Calculated properties

With r2SCAN+rVV10, we obtain for SiHMe3 adsorbed on bare Ni(111) (coverage 1.20 per nm², intact) (remark: this method missed its lab check; at best metastable, as a reacted form is lower in r2SCAN+rVV10) an energy of adsorption, negative when adsorption is favorable of -0.49 eV. Calculations on Si2H6 adsorbed on Si-terminated tetragonal WSi2(112) precovered with 6.4 Br per nm² (1.24 nm² cell) with RPBE//rev-vdW-DF2 (remark: the same calculation in rev-vdW-DF2 missed its lab check on clean surfaces; the surface itself rearranges; the layer has a lower arrangement that the search missed) yield an E_ad (negative = bound) of 0.32 eV and a shift in adsorption energy vs. the clean surface (positive if weaker) of 0.12 eV. Calculations on NO adsorbed on Al-terminated D023-ZrAl3(110) with rev-vdW-DF2 (remark: this method missed its lab check; some starts fell apart, so it may be short-lived) yield an E_ad (negative = bound) of -3.22 eV and a formation energy taking NH3(g), H2O(g) and H2(g) as reference states of 0.99 eV. Calculations on N2O on acac-precovered Rh(111) (1.9 acac/nm²) (1.57 nm² cell, acac: acetylacetonate) with RPBE//rev-vdW-DF2 (remark: the same calculation in rev-vdW-DF2 missed its lab check on clean surfaces) yield an E_ad (negative = bound) of 0.42 eV. With r2SCAN+rVV10//rev-vdW-DF2, we obtain for H2O adsorbed on Ru(0001) with a precoverage of 5.9 C2H5 nm⁻² (1.02 nm² cell) (remark: the same calculation in rev-vdW-DF2 missed its lab check on clean surfaces) an E_ad (negative = bound) of -0.24 eV. With RPBE-D3//r2SCAN+rVV10, we obtain for Zr(NMe2)4 adsorbed on fluorinated bixbyite Y2O3(111), with 3.1 bridging F per nm² (coverage 0.52 per nm², intact) (remark: not checked against measurements) an energy of adsorption, negative when adsorption is favorable of -2.15 eV. Calculations on atomic F adsorbed on Al/Ir-terminated IrAl(110) precovered with 11.7 F per nm² (1.02 nm² cell) with optB88-vdW//rev-vdW-DF2 (remark: the same calculation in rev-vdW-DF2 missed its lab check on clean surfaces; the surface itself rearranges; the layer rearranges into a lower form than its reference; an adsorbed state may be short-lived; the layer has a lower arrangement that the search missed; may include a further rebuilding of the surface) yield an E_ad (negative = bound) of -4.52 eV and a shift in adsorption energy vs. the clean surface (positive if weaker) of 0.07 eV. With RPBE//rev-vdW-DF2, we obtain for Si3H8 on Ni/Si-terminated NiSi(111) with 2.6 preadsorbed PF3 per nm² (1.16 nm² cell) (remark: the same calculation in rev-vdW-DF2 missed its lab check on clean surfaces; an adsorbed state may be short-lived) an E_ad (negative = bound) of 0.63 eV and a shift in adsorption energy vs. the clean surface (positive if weaker) of 0.36 eV.